Calculated properties

hydrogen-terminated silicon (100)-(2×1) with singly capped dimer atoms and 0.8 × 10¹⁴ cm⁻² of iodine in place of hydrogen, recoil ejection of I from the surface, outermost I coordinated to 1 Si of the surface, kicked straight out along the normal, lateral cell area 1.18 nm², 0 K by r2SCAN molecular dynamics (remark: not checked against measurements) => estimated outward translational energy of the desorbed I atom after a recoil of 4.331 eV 0.21 eV, estimated outward translational energy of the desorbed I atom after a recoil of 4.602 eV 0.53 eV